Computed values

Q: What does LAK on r²SCAN geometries give for an In atom (bonded to 5 O; to 6 O without the defect; 3.83 Å from the defect) at an O vacancy holding one H (charge -1; as H on metal; the missing O was bonded to 1 In and 2 Ga; nearest metals Ga at 1.7 Å, In at 2.0 Å, Ga at 3.0 Å, Ga at 3.5 Å and Ga at 3.5 Å) in amorphous indium-gallium oxide (1:1 In:Ga) (remark: such values missed their lab check, which had only other elements; a learned potential made the glass; it may ionize in a larger cell; metals trap two of the electrons, and in HSE06 such forms are almost never as stable as charge +1; includes a lasting rearrangement of the glass)?
A: The nuclear quadrupole interaction constant C_Q(¹¹⁵In) is 341 MHz.

Task: estimate the HSE06 on r²SCAN geometries result for an In atom (bonded to 6 O; 2.89 Å from the defect) at interstitial H (charge -1; as a hydroxyl; nearest metals In at 2.4 Å, In at 2.5 Å, In at 2.5 Å, In at 2.9 Å and Ga at 3.2 Å) in amorphous indium-gallium oxide (2:1 In:Ga) (remark: such values missed their lab check, which had only other elements; a learned potential made the glass; it may ionize in a larger cell; metals trap two of the electrons, and in HSE06 such forms are almost never as stable as charge +1; includes a lasting rearrangement of the glass).
Answer: nuclear quadrupole interaction constant C_Q(¹¹⁵In) -326 MHz

Task: estimate the DFT-r2SCAN result for an In atom (bonded to 5 O; 2.98 Å from the defect) at interstitial H (charge -1; as a hydroxyl; nearest metals In at 2.6 Å, In at 2.7 Å, Ga at 2.7 Å, In at 2.8 Å and In at 3.0 Å) in amorphous In-Ga-Zn-O (In:Ga:Zn = 2:1:2) (remark: such values missed their lab check, which had only other elements; a learned potential made the glass; it may ionize in a larger cell; metals trap two of the electrons, and in HSE06 such forms are almost never as stable as charge +1; includes a lasting rearrangement of the glass).
Answer: nuclear quadrupole interaction constant C_Q(¹¹⁵In) -166 MHz and electric field gradient asymmetry parameter 0.66

Q: What does LAK on r²SCAN geometries give for an In atom (bonded to 5 O; to 4 O without the defect; 2.85 Å from the defect) at an O vacancy (charge +2; the missing O was bonded to 4 In; nearest metals In at 2.3 Å, In at 2.7 Å, In at 2.7 Å, In at 2.9 Å and In at 3.5 Å) in amorphous indium-zinc oxide (5:1 In:Zn) (remark: such values missed their lab check, which had only other elements; a learned potential made the glass; includes a lasting rearrangement of the glass; the sign means little, as η is near 1)?
A: The nuclear quadrupole interaction constant C_Q(¹¹⁵In) is -214 MHz.

Q: What does LAK on r²SCAN geometries give for an In atom (bonded to 6 O; 3.64 Å from the defect) at an O vacancy holding one H (charge -1; as H on metal; the missing O was bonded to 1 In and 2 Ga; nearest metals Ga at 1.7 Å, Ga at 1.8 Å, In at 2.4 Å, Zn at 2.8 Å and Zn at 3.2 Å) in amorphous form of InGaZnO₄ (remark: such values missed their lab check, which had only other elements; a learned potential made the glass; metals trap two of the electrons, and in HSE06 such forms are almost never as stable as charge +1)?
A: The nuclear quadrupole interaction constant C_Q(¹¹⁵In) is -130 MHz.

Q: What does HSE06 on r²SCAN geometries give for an In atom (bonded to 6 O at 2.12 to 2.43 Å) in amorphous indium-zinc oxide (1:3 In:Zn) (quenched structure 5, no defects) (remark: such values missed their lab check, which had only other elements; a learned potential made the glass)?
A: The nuclear quadrupole interaction constant C_Q(¹¹⁵In) is 253 MHz.

Task: estimate the LAK on r²SCAN geometries result for an In atom (bonded to 5 O; 3.44 Å from the defect) at interstitial H (charge +1; as a hydroxyl; nearest metals In at 2.4 Å, Zn at 2.6 Å, In at 2.6 Å, In at 2.9 Å and Ga at 3.0 Å) in amorphous In-Ga-Zn-O (In:Ga:Zn = 3:1:1) (remark: such values missed their lab check, which had only other elements; a learned potential made the glass).
Answer: nuclear quadrupole interaction constant C_Q(¹¹⁵In) -303 MHz

Task: estimate the DFT-r2SCAN result for an In atom (bonded to 4 O; to 5 O without the defect; 2.71 Å from the defect) at an O vacancy (charge +2; the missing O was bonded to 4 In; nearest metals In at 2.6 Å, In at 2.7 Å, In at 2.7 Å, In at 2.8 Å and Zn at 3.4 Å) in amorphous indium-zinc oxide (1:1 In:Zn) (remark: such values missed their lab check, which had only other elements; a learned potential made the glass; includes a lasting rearrangement of the glass).
Answer: nuclear quadrupole interaction constant C_Q(¹¹⁵In) -185 MHz and electric field gradient asymmetry parameter 0.30

Q: What does DFT-r2SCAN give for an In atom (bonded to 6 O and 1 H; to 6 O without the defect; 1.93 Å from the defect) at interstitial H (charge -1; as H on metal; nearest metals In at 1.8 Å, In at 1.9 Å, In at 2.9 Å, In at 3.2 Å and In at 3.3 Å) in amorphous indium-gallium oxide (3:1 In:Ga) (remark: such values missed their lab check, which had only other elements; a learned potential made the glass; usually not the lowest form at this charge)?
A: The nuclear quadrupole interaction constant C_Q(¹¹⁵In) is 63 MHz and the electric field gradient asymmetry parameter is 0.25.

Task: estimate the LAK on r²SCAN geometries result for an In atom (bonded to 6 O; 3.36 Å from the defect) at an O vacancy holding two H (charge 0; as two H on metals; the missing O was bonded to 1 In and 2 Zn; nearest metals Zn at 2.0 Å, In at 2.0 Å, Zn at 2.3 Å, In at 3.2 Å and Ga at 3.5 Å) in amorphous In-Ga-Zn-O (In:Ga:Zn = 3:1:2) (remark: such values missed their lab check, which had only other elements; a learned potential made the glass).
Answer: nuclear quadrupole interaction constant C_Q(¹¹⁵In) -109 MHz

Q: What does HSE06 on r²SCAN geometries give for an In atom (bonded to 5 O; to 6 O without the defect; 2.05 Å from the defect) at an O vacancy (charge +2; the missing O was bonded to 1 In and 2 Ga; nearest metals In at 2.1 Å, Ga at 2.2 Å, Ga at 2.4 Å, Ga at 3.0 Å and Ga at 3.7 Å) in amorphous indium-gallium oxide (1:2 In:Ga) (remark: such values missed their lab check, which had only other elements; a learned potential made the glass; includes a lasting rearrangement of the glass)?
A: The nuclear quadrupole interaction constant C_Q(¹¹⁵In) is 303 MHz.

Q: What does HSE06 on r²SCAN geometries give for an In atom (with a share of the trapped electrons; neighbours O at 2.11, 2.15, 2.17 and 2.23 Å; nearest metal In at 2.93 Å; 2.76 Å from the defect) at interstitial H (charge -1; as a hydroxyl; nearest metals In at 2.5 Å, In at 2.7 Å, In at 2.8 Å, Ga at 2.8 Å and Ga at 2.9 Å) in amorphous In-Ga-Zn-O (In:Ga:Zn = 10:1:1) (remark: such values missed their lab check, which had only other elements; a learned potential made the glass; it may ionize in a larger cell; metals trap two of the electrons, and in HSE06 such forms are almost never as stable as charge +1)?
A: The nuclear quadrupole interaction constant C_Q(¹¹⁵In) is -161 MHz and the electric field gradient asymmetry parameter is 0.82.